First-principles data

DFT-PBEsol predicts that Al substituting for Cu at the asymmetric 37° grain boundary (-4 -3 5)/(-1 0 1) in θ-CuAl2 (antisites at 1.73 at./nm² in the lowest-energy distribution found) (remark: not checked against measurements) has a total segregation energy divided by the number of antisite atoms (from substitutional sites in bulk CuAl2, negative if bound) of -0.66 eV.